Simulation summary

When an adlayer of (CH3)3CN on the Si-terminated (10-12) surface of NbSi2 (2.05 nm² surface supercell) is calculated with RPBE//rev-vdW-DF2 (remark: not checked against measurements; the surface itself rearranges; may be far too high, as forms that rebuild the surface were set aside), the mean energy of formation per adspecies at a surface density of 4.4 nm⁻², relative to CH4(g), NH3(g) and H2(g) is 4.84 eV and the mean energy of formation per adspecies at a surface density of 4.9 nm⁻², relative to CH4(g), NH3(g) and H2(g) is 5.40 eV.
When CH2CNC on Co/Si-terminated CoSi(100) is calculated with RPBE//rev-vdW-DF2 (remark: the same calculation in rev-vdW-DF2 missed its lab check), the formation energy E_f with respect to gaseous CH4, NH3 and H2 is 5.46 eV.
When the reaction [C2H3O2]* + Ru(C6H6)(chd) → [C2H3O2]Ru(C6H6)* + chd (Ru(C6H6)(chd) = (benzene)(1,3-cyclohexadiene)ruthenium) at a full inhibitor layer of acetic acid (bound by AcOH → C2H3O2* + ½ H2; 7.6 per nm²), less one molecule per cell, on bare Ru(0001) (1.57 nm² cell) is calculated with optB88-vdW//r2SCAN+rVV10 (remark: not checked against measurements), the reaction energy from the separated reactants to the separated products is 2.41 eV.
When the reaction Si2H6(g) → SiH3* + SiH3* (dissociative adsorption) at the two atoms of one dimer (bare Ge and bare Ge) on otherwise H-covered Si0.75Ge0.25(001)-2×1, strained to the lattice of Si (−1.0%) (2.36 nm² cell) is calculated with transition-state theory on HSE06-D3(BJ)//r2SCAN+rVV10 with a ωB97M-V cluster correction (remark: r2SCAN+rVV10 missed its lab check on barriers; one random arrangement of the alloy), the log10 of the rate coefficient in s⁻¹ for crossing the barrier out of the adsorbed state at 800 °C is 10.0 and the log10 of the rate coefficient in s⁻¹ for crossing the barrier out of the adsorbed state at 1000 °C is 10.2.